Computed values

A Zn atom (bonded to 4 O; 3.55 Å from the defect) at an O vacancy (charge 0; the missing O was bonded to 3 In and 1 Zn; nearest metals Zn at 1.6 Å, In at 2.0 Å, In at 2.3 Å, In at 2.5 Å and Zn at 3.0 Å) in amorphous InGaZnO4 was studied in LAK on r2SCAN geometries (remark: such values missed their lab check; a learned potential made the glass), where its C_Q(⁶⁷Zn) equals -13.3 MHz.

the dissociation of adsorbed MoF₆ into adsorbed MoF₅ and F on NH-precovered Mo(110) (10.7 NH per nm²) (surface cell area 1.12 nm²) was studied in harmonic transition-state theory on RPBE//rev-vdW-DF2 (remark: any barrier to entering the layer is left out; DFT didn't follow the whole path; may be too fast, as any rise to the separated fragments isn't counted), where its log₁₀ of the reaction probability per gas-surface collision at 300 °C, without blocking by the layer equals -6.9.

the reaction of aqueous HF₂⁻ with the arsenic-doped oxide model cluster SiF₃-OAs(OH)₂ that breaks the Si–O bond (3 extra explicit H2O, [etchant] = 1 M, associative alternative to the lowest pathway found) was studied in r2SCAN-D4/SMD//B3LYP-D4 (remark: this method missed its lab check), where its largest free energy barrier at 25 °C measured from the reactants or any preceding minimum equals 23.3 kJ mol⁻¹.

3C-SiC (space group F-43m) doped with 3.0×10²¹ cm⁻³ Bi occupying 6.25% of the C sites (neutral dopants on a regular lattice, r2SCAN cell of the dopant-free crystal, SOC off) was studied in LAK on r2SCAN geometries (remark: the same calculation in HSE06 missed its lab check), where its optical effective mass of the undoped host in the rigid-band approximation at the same electron concentration equals 0.419 mₑ and its unscreened ħω_p (undoped host, rigid bands, same electron concentration) equals 3.15 eV.

the reaction 5 Al(CH3CH(CH2)CH3)3(g) + 2 Co(CO)3(NO)(g) → Co2Al5(s) + 15 CH3C(CH2)CH3(g) + 6 CO(g) + 15/2 H2(g) + 2 NO(g) was studied in r2SCAN+rVV10//rev-vdW-DF2 (remark: this method missed its lab check, putting depositions too far uphill), where its electronic contribution to the reaction energy equals 16.04 eV, its reaction Gibbs energy at 200 °C with all gaseous species at partial pressures of 1 bar equals -2.62 eV, its reaction Gibbs energy at 300 °C with all gaseous species at partial pressures of 1 bar equals -5.98 eV and its reaction Gibbs energy at 400 °C with all gaseous species at partial pressures of 1 bar equals -9.33 eV.

Within r2SCAN+rVV10//PBE0-D3(BJ), the gas-phase reaction Rh(CH2CHCHCH2)Cp → Rh(CH2CHCHCH)Cp + H (remark: not checked against measurements) is found to have a ΔH_rxn at 298 K of 393.4 kJ mol⁻¹.

Within PBEsol on HSE06 geometries, a H–O defect pair (Hᵢ–Oᵢ) in α-quartz silicon dioxide [P3₂21] (charge 0, spin 1/2, about C1 symmetry, nucleus: O with 1 H at 0.98 Å and 1 Si at 1.95 Å, part of the defect and with the most spin) is found to have an isotropic hyperfine interaction with the oxygen-17 nucleus of -26.9 MHz, an axial component of the ¹⁷O hyperfine tensor, (A∥ − A_iso)/2 of -104 MHz, an oxygen-17 quadrupole coupling constant (QCC) of 9.10 MHz and a spin-up minus spin-down electron count in the atom's Voronoi cell of 0.600 electrons.

Within ωB97X-D3(BJ), gaseous Rh(SiH2Cl)(acac)Cl(CO) (acac: acetylacetonate) is found to have a dipole moment of 4.32 D.

Within ωB97M-V//ωB97X-D3(BJ), the gas-phase dissociative ionization e⁻ + ZnCl(Me-amd) → ZnCl + Me-amd⁺ (rearranged) + 2 e⁻ (Me-amd: N,N'-dimethylacetamidinato) (remark: not checked against measurements) is found to have a thermodynamic threshold energy at 0 K of 11.88 eV.

An In atom (bonded to 5 O; 2.62 Å from the defect) at interstitial H (charge -1; as a hydroxyl; nearest metals In at 2.6 Å, In at 2.6 Å, In at 2.8 Å, In at 2.9 Å and In at 3.0 Å) in a-InGaZnO (In:Ga:Zn = 10:1:1) was studied in LAK on r2SCAN geometries (remark: such values missed their lab check, which had only other elements; a learned potential made the glass; it may ionize in a larger cell; metals trap two of the electrons, and in HSE06 such forms are almost never as stable as charge +1; includes a lasting rearrangement of the glass), where its nuclear quadrupole interaction constant C_Q(¹¹⁵In) equals 258 MHz.

the gas-phase reaction AlCpI2 → AlCpI + I was studied in rev-vdW-DF2//PBE0-D3(BJ) (remark: not checked against measurements), where its ΔH_rxn at 298 K equals 288.2 kJ mol⁻¹.

Within optB88-vdW//r2SCAN+rVV10, the reaction N-H* + HfI4 → N-HfI3* + HI at a full inhibitor layer of acetylacetone (enol) (bound by Hacac + NH2* → C5H7O2* + NH3; 3.4 per nm²), less one molecule per cell, on amorphous Si3N4 with 4.3 NH2 and 4.3 NH per nm² (1.16 nm² cell) (remark: not checked against measurements; from a constrained structure, not a true saddle; its edge-sharing tetrahedra may be unusually reactive; one patch of a glass that a learned potential made; the slab has a lower form) is found to have a TS energy relative to separated reactants of 1.39 eV, an activation energy from the adsorbed state of 3.06 eV and a transition-state destabilization by the inhibitor (positive if raised), inhibited minus uninhibited surface at their respective best sites of 2.71 eV.

Within r2SCAN, ZrO₂ (Pca2₁) ((111) film, -2% biaxial strain, homogeneous switching via the tetragonal phase) (remark: the same calculation in r2SCAN+rVV10 missed its lab check; real films switch at far lower fields) is found to have an E_c (intrinsic, max. path slope, forward) of 8.2 MV/cm and an intrinsic E_c from the steepest slope of the path (backward) of 8.2 MV/cm.

Within rev-vdW-DF2//r2SCAN+rVV10, the reaction O-Hf(NMe2)3* + H2O → O-Hf(NMe2)2(OH)* + HNMe2 (co-reactant's ligand exchange; following O-H* + Hf(NMe2)4 → O-Hf(NMe2)3* + HNMe2; the grafted Hf is bonded to two O and one OH of the surface) on hydroxylated (001) surface of monoclinic HfO₂, bearing 7.6 bridging OH groups per square nanometre (1.06 nm² surface cell) (remark: r2SCAN+rVV10 missed its lab check on barriers) is found to have an E_a from an intermediate of 0.24 eV, a transition state energy with respect to the isolated reactants of -0.82 eV, a reverse barrier from an intermediate of 0.43 eV and an overall reaction barrier, maximum energy rise from any state to a subsequent state, including product desorption of 0.91 eV.

Within HSE06-D3(BJ)//r2SCAN+rVV10, trimethoxy(propyl)silane adsorbed on AlN(0001) with a mixed 3:1 NH₂:NH₃ termination, one group on every top Al atom (1.00 nm² supercell) (remark: not checked against measurements; the polar slab has an unscreened field) is found to have an energy of molecular adsorption, with negative values meaning bound of -0.80 eV.

TiI₂_ad + H_ad → TiI_ad + HI_ad on TiSi(210) (Si-terminated, b < c < a) was studied in harmonic transition-state theory on r2SCAN+rVV10//rev-vdW-DF2 (remark: the same calculation in rev-vdW-DF2 missed its lab check on barriers; no saddle, and the path may rise further), where its base-10 logarithm of the per-site forward rate constant in s⁻¹ at 200 °C and unit coverages equals -9.3, its base-10 logarithm of the per-site forward rate constant in s⁻¹ at 300 °C and unit coverages equals -5.3, its base-10 logarithm of the per-site forward rate constant in s⁻¹ at 400 °C and unit coverages equals -2.4 and its 300 °C reverse rate constant per site at unit coverages, log10(k/s⁻¹) equals 11.9.

Within optB88-vdW//r2SCAN+rVV10, the reaction MoO2Cl2 → MoO2Cl* + Cl* at a full inhibitor layer of bis(dimethylamino)dimethylsilane (bound by SiMe2(NMe2)2 → SiC6H17N2* + ½ H2; 1.9 per nm²) on clean Ru(0001) (1.57 nm² supercell) (remark: not checked against measurements; the inhibitors move aside, over an unknown barrier) is found to have a reaction energy from the separated reactants to the adsorbed products of -2.45 eV.

the polar Pca2₁ phase of HfO₂ with 12.5 cat.% Lu and 12.5 cat.% Nb (σ = 0, Hf₂₄Lu₄Nb₄O₆₄ SQS (one configuration), homogeneous P reversal through Pbcm, O anions traversing the metal planes) was studied in LDA (remark: not checked against measurements), where its switching barrier E_b equals 149.6 meV per formula unit, its energy of the switched state relative to the initial state, with the dopant sites unchanged equals 0.3 meV per formula unit and its P_sp (half the switching charge along c) equals 66.5 μC cm⁻².

initially bare W(110), after adsorbing 7.1 F per nm² (0.85 nm² cell) was studied in r2SCAN+rVV10 (remark: this method missed its lab check on level shifts), where its E_vac − E_F equals 5.23 eV and its ΔΦ relative to the unmodified surface equals 0.30 eV.

Within CCSD(T)//ωB97X-D3(BJ), the gas-phase dissociative electron attachment e⁻ + GaMe(OSiH3) → Ga(OSiH3) + CH3⁻ (remark: not checked against measurements) is found to have a thermodynamic threshold energy at 0 K of 0.69 eV.

Within ωB97M-V//ωB97X-D3(BJ), gaseous CHClBr2 (name: dibromochloromethane) is found to have a ΔE_relax (cation, neutral geometry → rearranged cation geometry) of -0.43 eV.

MoO2Cl2 adsorbed on a full inhibitor layer of ethanol (bound by EtOH → C2H5O* + ½ H2; 4.2 per nm²) on bare Pt(111) (1.67 nm² cell, gas at 10 Pa) was studied in transition-state theory on r2SCAN+rVV10 (remark: not checked against measurements; the reference layer relaxed to a lower form; with estimated vibrations), where its log10 of the equilibrium fractional coverage by the intact molecule at 400 °C, ignoring reactions equals -8.2.

Within scalar-relativistic MP2, the isolated neutral O–Cl diatomic system (lowest state found, referenced to the free atoms) (remark: not checked against measurements) is found to have an interatomic potential at 1.4 Å of -2.222 eV.

Within r2SCAN, an isolated [100] nanowire with a diameter of 1.26 nm, made of moly disilicide [I4/mmm] (Mo₁₀Si₂₀ per period, 30 atoms in total) (remark: this method missed its lab check on elements' work functions) is found to have an electron work function of 4.67 eV.

Ru₂Si [Pnma] (single-crystalline, (111) top surface, in-plane current with I ⟂ [11̄0], specularity parameter p = 0 at all surfaces) was studied in r2SCAN + a Boltzmann size-effect model (remark: not checked against measurements; its bulk resistivity comes from a calculation that missed its lab check), where its resistivity of a 5 nm wide square wire at 295 K equals 74.1 μΩ cm, its resistivity of a 10 nm wide square wire at 295 K equals 59.1 μΩ cm and its resistivity of a 20 nm wide square wire at 295 K equals 51.8 μΩ cm.

Within LAK on r2SCAN geometries, an O atom (bonded to 1 In and 3 Zn; 2.88 Å from the defect) at interstitial H (charge +1; as a hydroxyl; nearest metals Zn at 2.5 Å, Zn at 2.5 Å, Zn at 2.5 Å, Zn at 2.6 Å and Zn at 2.7 Å) in amorphous InZnO_x (In/Zn = 1/5) (remark: such values missed their lab check; a learned potential made the glass) is found to have a ¹⁷O C_Q of 5.50 MHz.

An O atom (neighbours Ga at 1.89 Å (which has 4 O), In at 2.11 Å (6 O), Zn at 2.14 Å (4 O), In at 2.25 Å (6 O); 3.95 Å from the defect) at an O vacancy (charge +2; the missing O was bonded to 2 In, 1 Ga and 1 Zn; nearest metals Zn at 2.2 Å, Ga at 2.4 Å, In at 2.4 Å, In at 2.6 Å and Zn at 3.5 Å) in amorphous In-Ga-Zn oxide (In:Ga:Zn = 2:1:1) (1 eV broadening, energy scale calibrated to ZnO's measured peak) was studied in r2SCAN with a full core hole (remark: such values missed their lab check; a learned potential made the glass), where its leading-edge position of the O K-edge XAS at σ_abs = 0.25 Mb equals 532.07 eV, its center of gravity of the O K-edge absorption from 528 to 548 eV equals 538.41 eV, its energy position of peak 1 of 4 in the O K-edge X-ray absorption near-edge structure equals 533.9 eV, its photon energy of O K-edge absorption peak 2 of 4 equals 535.6 eV, its energy of the 3rd of 4 absorption maxima at the oxygen K edge equals 537.8 eV and its location of the 4th of 4 maxima in the O K-edge absorption cross-section equals 542.4 eV.

Within ωB97M-V//ωB97X-D3(BJ), the gas-phase dissociation ZrMeCl2⁻ → ZrMeCl⁻ + Cl (remark: not checked against measurements; a ground state's spin is unsure) is found to have a 0 K dissociation energy of 5.40 eV.

Within transition-state theory on r2SCAN+rVV10, the reaction Si-O + H2O → Si-OH + H-O of one molecule with one Si-O bond in amorphous MgSiO3 (at one 1.62 Å bond picked as typical, with the attacked Si bonded to 4 O, and the leaving O to 2 Si at an angle of 122° to the bond) (remark: not checked against measurements; a learned potential made the glass; other bonds change too; the highest of 2 saddles; includes the molecule's move from another atom, where it may react more easily; rough, as the saddle's unstable mode wasn't resolved; the attacked bond doesn't fully break; no tunnelling or back reaction) is found to have a lg A at 25 °C (prefactor A in s⁻¹, incl. ZPVE contribution) of 13.6, a lg A at 400 °C (prefactor A in s⁻¹, incl. ZPVE contribution) of 13.1 and a lg A at 900 °C (prefactor A in s⁻¹, incl. ZPVE contribution) of 13.0.

Within r2SCAN-D4//ωB97X-D3(BJ), gaseous TaH2Cl⁻ (quartet, anion of: chlorodihydridotantalum) (remark: a ground state's spin is unsure) is found to have an electronic spin-state splitting E_doublet − E_quartet of 0.21 eV.

the gas-phase ion-pair dissociation e⁻ + Si(CF₃)F₂ → Si(CF₃)F⁺ + F⁻ + e⁻ was studied in CCSD(T)//ωB97X-D3(BJ) (remark: not checked against measurements), where its thermodynamic threshold energy at 0 K equals 11.50 eV.

the gas-phase reaction Al(acac)(CH3)2 → Al(CH3)2 + acac (acac: acetylacetonate) was studied in ωB97M(2)//PBE0-D3(BJ) (remark: not checked against measurements), where its ΔH_rxn at 298 K equals 577.9 kJ mol⁻¹.